PBE0-D3(BJ)//ωB97X-D3(BJ) predicts that the dissociation of TiF3(NH3) into TiF2(NH3) and F in the gas phase (remark: not checked against measurements) has a bond dissociation energy at 0 K of 5.96 eV. r2SCAN+rVV10 gives wurtzite-structure AlN with 6.25% cation-site occupancy by silicon and 2.08% charge-compensating metal-site vacancies ((0001) film at -1% biaxial strain, one quasi-random Al44Si3N48 cell, single domain) a clamped-ion piezoelectric constant e33 of -0.48 C/m², an internal-strain part of the piezoelectric constant e33 of 1.82 C/m² and a clamped-ion elastic constant C33 of 502 GPa. rev-vdW-DF2 predicts that Mo(NH)F6* decomposition to Mo(NH)F5* + F* over Mo/N-terminated β-Mo2N(001) (remark: this method puts whole depositions too far uphill) has a reaction energy (each species adsorbed separately) of -1.37 eV. r²SCAN gives an oxygen vacancy defect (Vac_O) in zircon (ZrSiO4) (in its lowest form at each charge) (remark: not checked against measurements) a lowest principal value of the elastic dipole (positive if it expands the crystal) (charge +2, Fermi level at the valence band top) of -4.5 eV, a middle principal value of the elastic dipole (positive if it expands the crystal) (charge +2, Fermi level at the valence band top) of 1.7 eV and a highest principal value of the elastic dipole (positive if it expands the crystal) (charge +2, Fermi level at the valence band top) of 11.8 eV. r2SCAN-D4//ωB97X-D3(BJ) gives the vapor-phase conversion of RhCl(PF3) into Rh(C2H5)ClI(PF3) via CH3CH2I oxidative addition (remark: the same calculation in ωB97M-V missed its lab check on activation energies; backside and radical paths weren't searched) an activation enthalpy at 298 K (from separated reactants, singlet path) of -82.4 kJ/mol. rev-vdW-DF2 gives pseudomorphic Ti on Mo(110) (remark: the same calculation in r2SCAN+rVV10 missed its lab check on wetting) an energy per atom to add monolayer 1 from the unstrained bulk metal (negative if it wets) of -0.54 eV, an energy per atom to add monolayer 2 from the unstrained bulk metal of 0.07 eV, a change in surface energy from the first monolayer, against the bulk metal of -1.22 J/m², a binding energy per atom of the first monolayer against free atoms (positive if bound) of 5.92 eV and an energy per atom to bury the first monolayer under the substrate's top layer of 0.17 eV. harmonic transition-state theory on optB88-vdW//rev-vdW-DF2 gives Mo(CO)(NO)* → Mo(CO)* + NO* on Mo(321) (remark: the same calculation in rev-vdW-DF2 missed its lab check on barriers) a log10 of the forward rate constant in s⁻¹ (200 °C) of 5.8, a log10 of the forward rate constant in s⁻¹ (300 °C) of 7.1, a log10 of the forward rate constant in s⁻¹ (400 °C) of 8.0 and a log10 of the backward rate constant in s⁻¹ (300 °C, per site at unit coverages) of 10.9. r2SCAN+rVV10//rev-vdW-DF2 gives the elementary step C2H5* + O* → CH3CH* + OH* on W(110) (remark: not checked against measurements) a reaction energy (each species adsorbed separately) of 0.83 eV. PBE0-D3(BJ)//ωB97X-D3(BJ) predicts that gaseous Mo(NtBu)Me2 (name: (tert-butylimido)dimethylmolybdenum) (remark: not checked against measurements; a ground state's spin is unsure) has an adiabatic electron affinity of 0.61 eV and an anion vertical detachment energy of 0.59 eV. HSE06 on r2SCAN geometries predicts that an In atom (neighbours O at 2.08, 2.13, 2.14, 2.25, 2.27 and 2.33 Å; nearest metal Ga at 3.18 Å; 4.26 Å from the defect) at an O vacancy holding one H (charge 0; as H on metal; the missing O was bonded to 1 In and 2 Ga; nearest metals In at 1.8 Å, Ga at 1.9 Å, Ga at 2.4 Å, Zn at 2.8 Å and In at 3.0 Å) in amorphous mixed oxide of indium, gallium and zinc in the atomic proportions 2:3:1 (remark: not checked against measurements; a learned potential made the glass; this method's Ga and In couplings were 30 to 70% too small in two measured radicals; the isotropic part lacks core polarization; this form is never the stable one in HSE06) has an isotropic ¹¹⁵In hyperfine coupling of 57.3 MHz, a principal ¹¹⁵In hyperfine value (smallest in size) of 55.2 MHz, a principal ¹¹⁵In hyperfine value (middle in size) of 55.2 MHz and a principal ¹¹⁵In hyperfine value (largest in size) of 61.3 MHz. RPBE//r2SCAN+rVV10 predicts that the reaction P(SiH3)3(g) → P(SiH3)2* + SiH3* (dissociative adsorption) at two bonded surface atoms (bare Si and bare Si) on otherwise H-covered Si(110) (1.25 nm² cell) (remark: r2SCAN+rVV10 missed its lab check on barriers) has an activation barrier (from the adsorbed state) of 0.08 eV, a transition-state energy (relative to the separated reactants) of 0.06 eV and a reverse barrier of 0.90 eV. harmonic transition-state theory on RPBE//rev-vdW-DF2 gives the reaction RuCp2* + O* → Ru(Cp)* + cyclo[CH(O)CHCHCHCH]* on Ru(10-15) (remark: only an estimate, as no saddle converged) a log10 of the forward rate constant in s⁻¹ (200 °C, per site at unit coverages) of -9.4, a log10 of the forward rate constant in s⁻¹ (300 °C, per site at unit coverages) of -5.7, a log10 of the forward rate constant in s⁻¹ (400 °C, per site at unit coverages) of -3.1 and a log10 of the backward rate constant in s⁻¹ (300 °C, per site at unit coverages) of -9.9. LDA predicts that rutile TiO2 with 4 Hf for Ti in 8 formula units (one quasi-random cell, stress-free, space group Cm, the ideal rutile cell's axes a ≤ b) (remark: not checked against measurements; the cell is polar, so this may be a frozen ferroelectric's response; undoped rutile TiO2 comes out much too soft; includes local shifts around the defects) has an ionic polarization from formal charges of 8.2 μC/cm². HSE gives P on F's site in rhombohedral YOF in R-3m (remark: the host's gap may be too narrow) a transition level above valence band (+4/+2) of 3.27 eV, a transition level below conduction band (+4/+2) of 3.36 eV, a transition level above valence band (+2/0) of 3.55 eV and a transition level below conduction band (+2/0) of 3.07 eV. ωB97X-D3(BJ) predicts that gaseous CuCl(C2Me2)⁻ (doublet, anion of: (2-butyne)chlorocopper) has a Cu-Cl distance of 2.168 Å, a shortest Cu-C distance (center to ligand) of 1.945 Å, a longest Cu-C distance (center to ligand) of 2.782 Å and a C2Me2-Cu-Cl angle of 165 degrees. r²SCAN predicts that non-polar orthorhombic (Pbcn) HfO2 with Nb on 3.12% of the cation sites and N on 1.56% of the anion sites (stress-free, one quasi-random Hf31NbO63N cell) (remark: not checked against measurements) has an energy relative to the polar Pca21 phase of 14.7 meV per formula unit. r2SCAN on r2SCAN+rVV10 geometries predicts that an O atom (bonded to H and C; accepting an H bond from O, donating an H bond to O) of intact adsorbed tBuCOOH on non-crystalline Al2O3 carrying 7.2 OH per nm² of surface (coverage 0.90 per nm²) (remark: one small patch, and a learned potential made the glass; the surface is metastable, as it has a lower form) has a Bader charge of O (ground state) of -1.26 e, a Bader charge of O (with the core hole, counting its charge) of -0.75 e and an adsorbate's gain of Bader electrons with the core hole (which overstates the charge transfer) of 0.13. LAK on r2SCAN geometries predicts that an In atom (bonded to 5 O at 2.02 to 2.45 Å) in amorphous mixed oxide of indium, gallium and zinc in the atomic proportions 2:1:1 (defect-free, quenched sample 7) (remark: such values missed their lab check, which had only other elements; a learned potential made the glass) has a quadrupole coupling C_Q of ¹¹⁵In of -232 MHz. ωB97M-V//ωB97X-D3(BJ) predicts that the I-loss channel forming AsH2⁻ in DEA to gaseous AsH2I (remark: not checked against measurements) has a thermochemical threshold energy at 0 K of 0.76 eV. r2SCAN+rVV10 gives wurtzite-structure Ga0.75Sc0.25N with 4.17% of its cation sites occupied by In (stress-free, one quasi-random Ga34Sc12In2N48 cell) (remark: not checked against measurements) a lattice constant a of 3.281 Å and a lattice constant c of 5.217 Å. HSE06//r2SCAN+rVV10 predicts that the reaction OH(surface) + 1/2 F2(g) → F(surface) + 1/2 O2(g) + 1/2 H2(g) on α-quartz SiO2(0001) with 9.7 geminal silanols per nm², after replacing 3.5 OH per nm² by F (1.44 nm² cell) (remark: not checked against measurements) has a mean reaction energy (from zero up to this coverage) of -0.50 eV. optB88-vdW//r2SCAN+rVV10 gives MoO2Cl2 adsorbed on a full inhibitor layer of aniline (bound by aniline + OH* → C6H6N* + H2O; 4.2 per nm²) on non-crystalline HfO2 with 6.7 surface OH groups per square nanometer (1.19 nm² cell) (remark: not checked against measurements; one patch of a glass that a learned potential made) a molecular adsorption energy (negative if bound) of -0.58 eV. LC-ωPBE-D3(BJ)/SMD//B3LYP-D4 gives the aqueous cleavage of the Ga-As bond of Ga(OH)2(H2O)-AsH2 (a cluster model of GaAs) by acid hydrolysis with H3O⁺ (4 further explicit waters, etchant at 1 mol/L, hydrolysis) (remark: this method missed its lab check; the metal has fewer neighbors than in many solids, so may react far more easily than its film; the metal may hold too few waters; ωB97M-V's barriers on metals are below measured ones) a Gibbs energy barrier at 25 °C (largest rise from the reactants or any minimum reached first) of 61.9 kJ/mol and a log10 of the Eyring rate per bond in s⁻¹ (25 °C, 1 mol/L of etchant) of 1.9. r2SCAN+rVV10 predicts that Hf0.5Zr0.5O2 in the tetragonal P42/nmc phase with 3.12% carbon substitution on the cation sublattice (stress-free, one quasi-random Zr16Hf15CO64 cell) (remark: this method missed its lab check; the tetragonal cell is distorted, and is tetragonal only on average) has an energy relative to the polar Pca21 phase of 38.8 meV per formula unit.